Task: estimate the r²SCAN result for CaAg3Al3 (space group P21/m).
Answer: states at the Fermi level 0.31 per eV per atom

Task: estimate the r²SCAN result for NiSn4 (space group Ccce).
Answer: reflectance (450 nm) 71 %, reflectance (550 nm) 71 %, reflectance (633 nm) 73 % and reflectance (650 nm) 73 %

Task: estimate the r2SCAN+U result for Cr3Nb(PO4)6 (space group R3).
Answer: other spins edge below the valence band top 0.54 eV and other spins edge above the conduction band bottom 2.30 eV

Q: What does r2SCAN+rVV10 give for Ba2NiIrSi2 (space group P-4m2)?
A: The states at Fermi level with spin-orbit coupling is 0.44 per eV per atom.

Task: estimate the r²SCAN result for LaAg4 (space group I4/mmm).
Answer: nearest neighbours (Ag–Ag) 2.65 Å and nearest neighbours (La–Ag) 3.18 Å

Task: estimate the r2SCAN+rVV10 result for K2ZnTe2 (space group Ibam).
Answer: field gradient Vzz (K) 0.81 ×10²¹ V/m², field gradient's asymmetry (K) 0.95, quadrupole coupling size (K) 1.17 MHz, highest NQR line (K) 0.670 MHz, field gradient Vzz (Zn) 0.47 ×10²¹ V/m² and field gradient's asymmetry (Zn) 0.20

Q: What does r²SCAN give for TiFeNiIr (space group Pmmm)?
A: The mean Bader basin volume (Ti) is 8.8 Å³, the mean Bader basin volume (Fe) is 11.4 Å³, the mean Bader basin volume (Ni) is 12.4 Å³ and the mean Bader basin volume (Ir) is 19.2 Å³.

Task: estimate the HSE result for Zr(SeO4)2 (space group Pnma).
Answer: calculated band gap 4.88 eV

Q: What does r2SCAN+rVV10 give for Ca2SnSe4 (space group Cmmm)?
A: The nearest neighbours (Sn–Se) is 2.74 Å and the nearest neighbours (Ca–Se) is 2.91 Å.

Task: estimate the r²SCAN result for La2MnPd3Sn4 (space group P-4m2).
Answer: largest spin moment within a sphere 4.06 μB

Task: estimate the r²SCAN result for HoIr2Si2 (space group P4/nmm).
Answer: absorption of a small sphere in water (400 to 700 nm) 18 μm²/μm³ and absorption of a small sphere in water (700 to 1350 nm) 6.6 μm²/μm³

Q: What does r²SCAN give for CsAsF6 (space group R-3)?
A: The shear modulus is 6.4 GPa, the Young's modulus is 16.9 GPa, the Poisson ratio is 0.31, the density is 3.94 g/cm³, the hydrostatic bulk modulus is 15.2 GPa and the universal anisotropy index is 3.8.

Task: estimate the r²SCAN result for BaMg2Ga4Al (space group R-3m).
Answer: colour CIELAB (L*) 89, colour CIELAB (a*) -1, colour CIELAB (b*) 1 and colour CIELAB (C*) 1

Q: What does r2SCAN+rVV10 give for Cs8Ir3O8 (space group C2/m)?
A: The net spin moment (with spin-orbit coupling) is 1.04 μB per formula unit.

Q: What does r2SCAN+U give for FeP2TeO8 (space group P-1)?
A: The elastic constant (C11) is 54.7 GPa, the elastic constant (C12) is -3.0 GPa, the elastic constant (C13) is 14.3 GPa, the elastic constant (C22) is 27.4 GPa, the elastic constant (C23) is 9.3 GPa and the elastic constant (C33) is 85.2 GPa.

Task: estimate the r²SCAN result for MgPd7Te2 (space group I4/mmm).
Answer: plasma frequency 3.51 eV, rms Fermi velocity 4.25 ×10⁵ m/s, resistivity times mean free path 19.6 ×10⁻¹⁶ Ω m², lowest plasma frequency 3.41 eV, highest plasma frequency 3.72 eV and resistivity times mean free path along best axis 18.7 ×10⁻¹⁶ Ω m²

Task: estimate the r²SCAN result for CsKTcO4 (space group P2_1/m).
Answer: other spins edge below the valence band top 3.35 eV and other spins edge above the conduction band bottom 0.41 eV

Q: What does r²SCAN give for YNi4ZnSn2 (space group R-3m)?
A: The states at the Fermi level per eV per atom of its element (Y 4d) is 0.61, the states at the Fermi level per eV per atom of its element (Ni 3d) is 0.61, the states at the Fermi level per eV per atom of its element (Zn 3d) is 0.012, the states at the Fermi level per eV per atom of its element (Sn 5s) is 0.041 and the states at the Fermi level per eV per atom of its element (Sn 5p) is 0.40.

Task: estimate the r2SCAN with spin–orbit coupling result for C13H24OS2 (space group P2_1).
Answer: valence spin splitting 0.00 meV and conduction spin splitting 2 meV

Task: estimate the r²SCAN result for La2Ni2In (space group Pbam).
Answer: plasma frequency 2.77 eV, rms Fermi velocity 3.31 ×10⁵ m/s, resistivity times mean free path 22.5 ×10⁻¹⁶ Ω m², lowest plasma frequency 2.11 eV, highest plasma frequency 3.54 eV and resistivity times mean free path along best axis 14.9 ×10⁻¹⁶ Ω m²

Q: What does r2SCAN+U give for Ca2MnWO6 (space group R3)?
A: The elastic constant (C11) is 245 GPa, the elastic constant (C12) is 120 GPa, the elastic constant (C13) is 75.7 GPa, the elastic constant (C33) is 144 GPa, the elastic constant (C44) is 52.3 GPa and the elastic constant (C14) is 9.3 GPa.

Task: estimate the r²SCAN result for Y2CuGa2 (space group P4/mbm).
Answer: plasma frequency 3.27 eV, rms Fermi velocity 3.78 ×10⁵ m/s, resistivity times mean free path 18.8 ×10⁻¹⁶ Ω m², lowest plasma frequency 3.00 eV, highest plasma frequency 3.40 eV and resistivity times mean free path along best axis 17.9 ×10⁻¹⁶ Ω m²

Q: What does r²SCAN give for Pd4CuSb (space group C2/m)?
A: The mean Bader charge (Pd) is -0.22 e, the mean Bader charge (Cu) is 0.26 e and the mean Bader charge (Sb) is 0.61 e.

Task: estimate the r²SCAN result for Y10Sn3As3 (space group P-62m).
Answer: plasma frequency 1.84 eV, rms Fermi velocity 2.53 ×10⁵ m/s, resistivity times mean free path 39.0 ×10⁻¹⁶ Ω m², lowest plasma frequency 1.74 eV, highest plasma frequency 2.03 eV and resistivity times mean free path along best axis 34.5 ×10⁻¹⁶ Ω m²